Crystal & Case & Functional & Remark & Result \\
\hline
LaCl3(10-10) surface & reaction La(acac)* + 2 Cl* → La vacancy + LaCl2(acac)(g) at a top La atom (originally bonded to 8 Cl), surface unit cell of 1.96 nm² & ωB97M-V//r²SCAN+rVV10 & not checked against measurements & desorption energy of the etch product 5.01 eV \\
Si–O bond cleavage in SiF3-OPO(OH)2 (a cluster model of phosphosilicate glass) by OH⁻ in aqueous solution & 3 added explicit waters, c(etchant) = 1 mol/L, along the associative path & ωB97M-V/SMD//B3LYP-D4 & this method missed its lab check & Gibbs energy of the reactant complex relative to the separated reactants (25 °C) -92.9 kJ/mol; Gibbs energy of the first transition state relative to the separated reactants (Si-O forms and H transfer, 25 °C) -85.2 kJ/mol; Gibbs energy of the intermediate relative to the separated reactants (adduct, 25 °C) -133.4 kJ/mol; Gibbs energy of the second transition state relative to the separated reactants (Si-O breaks, 25 °C) -105.1 kJ/mol; Gibbs energy of the product complex relative to the separated reactants (25 °C) -130.6 kJ/mol \\
polar Pca2_1 Hf0.5Zr0.5O2(001) slab between the Ti faces of two TiN(111) electrodes shorted together & 8 cation planes thick, ordered alloy, rock-salt TiN strained to fit the film, abrupt single-domain model, polarization counted from cubic fluorite, with Ti in place of all the outermost cations at its top interface, polarized away from the top interface & r²SCAN+rVV10 & the same calculation in HSE06 missed its lab check; the film became distorted at an interface & electron barrier (interface that the polarization points away from) 1.28 eV; electron barrier (interface that the polarization points toward) 0.48 eV; hole barrier (interface that the polarization points away from) 3.29 eV; hole barrier (interface that the polarization points toward) 4.09 eV \\
the gas-phase dissociative electron attachment e⁻ + AuMe3(PMe3) → AuMe3⁻ + PMe3 & - & ωB97M-V//ωB97X-D3(BJ) & not checked against measurements & thermochemical threshold energy at 0 K 0.59 eV \\